DFT results

Q: What does PBE0-D3(BJ)//ωB97X-D3(BJ) give for the reaction SbOBr₂(g) + e⁻ → SbBr₂⁻(g) + O(g) (remark: not checked against measurements; a ground state's spin is unsure)?
A: The thermodynamic energy threshold E_thr at 0 K is 0.92 eV.

Task: estimate the B2GP-PLYP-D3(BJ)//ωB97X-D3(BJ) result for the gas-phase dissociative electron attachment e⁻ + SiMe2(NHSiMe3) → SiMe2⁻ + NHSiMe3 (remark: not checked against measurements).
Answer: thermodynamic energy threshold E_thr at 0 K 3.40 eV

Q: What does ωB97M-V//ωB97X-D3(BJ) give for the gas-phase dissociative electron attachment e⁻ + Hacnac → CH3C(O)CHC(CH3)NH + CH3⁻ (parent molecule: 4-methylamino-3-penten-2-one) (remark: not checked against measurements)?
A: The thermodynamic energy threshold E_thr at 0 K is 3.32 eV.

Q: What does r2SCAN-D4//ωB97X-D3(BJ) give for the gas-phase dissociative ionization e⁻ + Hf(CF3)(OMe)3 → Hf(CF3)(OMe)2 + OCH3⁺ (rearranged) + 2 e⁻ (remark: not checked against measurements)?
A: The thermodynamic energy threshold E_thr at 0 K is 12.68 eV.

Q: What does PBE0-D3(BJ)//ωB97X-D3(BJ) give for the gas-phase dissociative electron attachment e⁻ + RhCp(C2H4)(CO) → Rh(C2H4)(CO) + Cp⁻ (remark: not checked against measurements)?
A: The thermodynamic energy threshold E_thr at 0 K is 1.77 eV.

Task: estimate the ωB97M-V//ωB97X-D3(BJ) result for the gas-phase dissociative ionization e⁻ + Ag(PMe3) → Ag⁺ + PMe3 + 2 e⁻ (remark: not checked against measurements; unsure, as CCSD(T) disagrees).
Answer: thermodynamic energy threshold E_thr at 0 K 7.72 eV

Q: What does CCSD(T)//ωB97X-D3(BJ) give for the gas-phase dissociative electron attachment e⁻ + InMe3(OH2) → InMe2(OH2) + CH3⁻ (remark: not checked against measurements)?
A: The thermodynamic energy threshold E_thr at 0 K is 2.77 eV.

Q: What does B2GP-PLYP-D3(BJ)//ωB97X-D3(BJ) give for the gas-phase electron-impact dissociative ionization e + GeCl₃I → GeCl₂I⁺ + Cl + 2e (remark: not checked against measurements)?
A: The thermodynamic energy threshold E_thr at 0 K is 11.73 eV.

Task: estimate the r2SCAN-D4//ωB97X-D3(BJ) result for the gas-phase dissociative electron attachment e⁻ + (CH2SiH3)2 → SiH3CHCH2SiH3 + H⁻ (parent molecule: 1,4-disilabutane) (remark: not checked against measurements).
Answer: thermodynamic energy threshold E_thr at 0 K 3.11 eV

Task: estimate the ωB97M-V//ωB97X-D3(BJ) result for the gas-phase electron-impact dissociative ionization e + SnCl₄(OH₂) → SnCl₃(OH₂)⁺ + Cl + 2e (remark: not checked against measurements).
Answer: thermodynamic energy threshold E_thr at 0 K 10.82 eV

Q: What does ωB97M-V//ωB97X-D3(BJ) give for electron-impact ionization of GeH₂(GeH₃)(g) with fragmentation (ion: GeH₂⁺ as weakly associated fragments, neutral: GeH₃, outgoing electrons: 2) (remark: not checked against measurements)?
A: The thermodynamic energy threshold E_thr at 0 K is 10.54 eV.

Task: estimate the B2GP-PLYP-D3(BJ)//ωB97X-D3(BJ) result for the gas-phase ion-pair formation e⁻ + nPrNH2 → NH2CH2CH2⁺ (rearranged) + CH3⁻ + e⁻ (parent molecule: propylamine) (remark: not checked against measurements).
Answer: thermodynamic energy threshold E_thr at 0 K 8.93 eV

Task: estimate the r2SCAN-D4//ωB97X-D3(BJ) result for the gas-phase dissociative electron attachment e⁻ + WH2Cl4 → WH2Cl3⁻ + Cl (remark: not checked against measurements).
Answer: thermodynamic energy threshold E_thr at 0 K 0.76 eV

Q: What does PBE0-D3(BJ)//ωB97X-D3(BJ) give for the Cl⁻ + TiCl(OH)₂⁺ ion-pair channel of gas-phase TiCl₂(OH)₂ under electron impact (remark: not checked against measurements)?
A: The thermodynamic energy threshold E_thr at 0 K is 8.44 eV.

Q: What does PBE0-D3(BJ)//ωB97X-D3(BJ) give for the gas-phase reaction e + IrCl₃(OH) → OH⁺ + IrCl₃ + 2e (remark: not checked against measurements)?
A: The thermodynamic energy threshold E_thr at 0 K is 15.48 eV.

Task: estimate the r2SCAN-D4//ωB97X-D3(BJ) result for the gas-phase ion-pair formation e⁻ + Mn(MeCp)(CO)3 → Mn(CO)3⁺ + MeCp⁻ + e⁻ (remark: not checked against measurements; the double hybrid and the other functionals disagree).
Answer: thermodynamic energy threshold E_thr at 0 K 10.60 eV

Task: estimate the B2GP-PLYP-D3(BJ)//ωB97X-D3(BJ) result for the H⁻ + PdH⁺ ion-pair channel of gas-phase PdH₂ under electron impact (remark: not checked against measurements; a species has a lower, rearranged form).
Answer: thermodynamic energy threshold E_thr at 0 K 9.16 eV

Q: What does B2GP-PLYP-D3(BJ)//ωB97X-D3(BJ) give for the gas-phase ion-pair formation e⁻ + GaH3(PMe3) → GaH3⁻ + PMe3⁺ + e⁻ (remark: not checked against measurements)?
A: The thermodynamic energy threshold E_thr at 0 K is 8.53 eV.

Task: estimate the B2GP-PLYP-D3(BJ)//ωB97X-D3(BJ) result for the gas-phase dissociative ionization e⁻ + Si(OH)2(OEt) → Si(OH)2⁺ + OEt + 2 e⁻ (remark: not checked against measurements; a structure keeps a stray imaginary mode).
Answer: thermodynamic energy threshold E_thr at 0 K 11.87 eV

Q: What does ωB97M-V//ωB97X-D3(BJ) give for the gas-phase dissociative electron attachment e⁻ + HfCl3(NHMe) → HfCl2(NHMe)⁻ + Cl (remark: not checked against measurements)?
A: The thermodynamic energy threshold E_thr at 0 K is 4.44 eV.

Task: estimate the CCSD(T)//ωB97X-D3(BJ) result for the reaction RuF₂(g) + e⁻ → RuF⁻(g) + F(g) (remark: not checked against measurements).
Answer: thermodynamic energy threshold E_thr at 0 K 3.77 eV

Task: estimate the r2SCAN-D4//ωB97X-D3(BJ) result for the Ge(NH₂)₃⁺ + NH₂⁻ channel in the electron-impact ion-pair dissociation of gas-phase Ge(NH₂)₄ (remark: not checked against measurements).
Answer: thermodynamic energy threshold E_thr at 0 K 9.13 eV

Task: estimate the r2SCAN-D4//ωB97X-D3(BJ) result for the gas-phase dissociative ionization e⁻ + SiF3(NHtBu) → SiF2(NHtBu) + F⁺ + 2 e⁻ (remark: not checked against measurements).
Answer: thermodynamic energy threshold E_thr at 0 K 24.38 eV

Task: estimate the B2GP-PLYP-D3(BJ)//ωB97X-D3(BJ) result for the gas-phase ion-pair formation e⁻ + Ti(SiH3)(OMe)3 → Ti(OMe)3⁺ + SiH3⁻ + e⁻ (remark: not checked against measurements).
Answer: thermodynamic energy threshold E_thr at 0 K 7.37 eV

Task: estimate the PBE0-D3(BJ)//ωB97X-D3(BJ) result for the Rh(NH₂)⁺ + NH₂⁻ channel in the electron-impact ion-pair dissociation of gas-phase Rh(NH₂)₂ (remark: not checked against measurements).
Answer: thermodynamic energy threshold E_thr at 0 K 9.70 eV

Task: estimate the B2GP-PLYP-D3(BJ)//ωB97X-D3(BJ) result for the gas-phase ion-pair formation e⁻ + ZnCl2(SMe2) → ZnCl(SMe2)⁺ + Cl⁻ + e⁻ (remark: not checked against measurements).
Answer: thermodynamic energy threshold E_thr at 0 K 6.97 eV

Q: What does r2SCAN-D4//ωB97X-D3(BJ) give for the gas-phase DEA reaction e⁻ + Si₂Cl₆ → SiCl₃⁻ + SiCl₃ (remark: not checked against measurements)?
A: The thermodynamic energy threshold E_thr at 0 K is 0.31 eV.

Task: estimate the PBE0-D3(BJ)//ωB97X-D3(BJ) result for the gas-phase ion-pair formation e⁻ + Si(OMe)2 → Si(OMe)⁺ + OCH3⁻ + e⁻ (remark: not checked against measurements).
Answer: thermodynamic energy threshold E_thr at 0 K 9.51 eV

Q: What does ωB97M-V//ωB97X-D3(BJ) give for the gas-phase dissociative electron attachment e⁻ + SnCl2(OMe2) → SnCl2⁻ + Me2O (remark: not checked against measurements)?
A: The thermodynamic energy threshold E_thr at 0 K is -0.84 eV.

Q: What does r2SCAN-D4//ωB97X-D3(BJ) give for dissociative electron ionisation of an isolated GeHF₂ molecule giving neutral GeHF, F⁺ and 2 outgoing electrons (remark: not checked against measurements)?
A: The thermodynamic energy threshold E_thr at 0 K is 21.57 eV.

Task: estimate the CCSD(T)//ωB97X-D3(BJ) result for the gas-phase dissociative ionization e⁻ + 4-ClC6H4NH2 → C6H5ClN⁺ (SMILES [NH]c1ccc(Cl)cc1) + H + 2 e⁻ (parent molecule: 4-chloroaniline).
Answer: thermodynamic energy threshold E_thr at 0 K 11.71 eV

Q: What does PBE0-D3(BJ)//ωB97X-D3(BJ) give for the gas-phase electron-impact dissociative ionization e + SO₂Cl → SO₂⁺ + Cl + 2e (remark: not checked against measurements)?
A: The thermodynamic energy threshold E_thr at 0 K is 12.97 eV.